DFT results

Crystal; Space group; Case; observed; Functional; Remark; Result
I3OP; Pmn2_1; uniaxial [001] strain of +1.5%; -; LDA; doubtful: the differences between the cells may be largely numerical noise or rounding; theoretical smallest direct gap 2.073 eV
germanium(IV) fluoride (GeF4); C2/c; (010) biaxial strain, ε_∥ = +3%, ε_⊥ = 0; -; HSE06+D3; -; "theoretical smallest direct gap 8.393 eV; energy relative to the unstrained cell -0.305 meV/atom; mean in-plane stress, positive in tension 0.512 GPa"
corundum-type indium(III) oxide; -; uniaxial [1-100] strain of -3%; unstrained In2O3 (cubic, Ia-3): band gap 2.8 eV; DSH; -; theoretical smallest direct gap 3.549 eV
cubic perovskite cesium lead trichloride; -; (001) biaxial strain, ε_∥ = +1%, ε_⊥ = 0; -; r2SCAN; -; theoretical smallest direct gap 2.515 eV
InGa2Al3N6; Amm2; -; -; WC; -; theoretical smallest direct gap 1.593 eV
Al2Mg3O6; R3m; -; -; GW (G0W0 from HSE06); -; theoretical smallest direct gap 6.578 eV
C22H8NiO6S12; P2_1/c; under 3 GPa; -; HSE06+D3(BJ); -; "theoretical smallest direct gap 0.853 eV; hole mass (harmonic mean over directions) 1.267 m_e"
HfO4Pb2; I4/mmm; under 15 GPa; -; HSE06; -; theoretical smallest direct gap 2.695 eV
C10H10O4Te2; P-1; under 0.5 GPa; -; HSE06+D3; -; "theoretical smallest direct gap 3.650 eV; hole mass (harmonic mean over directions) 1.139 m_e"
trimethylamine borane (C3H12BN); R3m; -; -; HSE06+D3(BJ); -; theoretical smallest direct gap 8.112 eV
HfZrPt2AlBi; I-4; -1% uniaxial strain along [001]; -; HSE06; -; theoretical smallest direct gap 1.172 eV
magnesium pyrovanadate (Mg2V2O7); C2/m; -; -; AK13; -; theoretical smallest direct gap 2.922 eV
I2OSe; Pmmn; -; -; HSEsol; -; theoretical smallest direct gap 1.917 eV
LiAs3O8; C2/m; -; -; HSE06; -; theoretical smallest direct gap 3.186 eV
LiNbO3-type ZnGeO3; R3c; -2.4% biaxial strain in the (11-20) plane; -; r2SCAN; -; theoretical smallest direct gap 2.699 eV
AsBGaP; Pmm2; -; -; r2SCAN; -; theoretical smallest direct gap 0.654 eV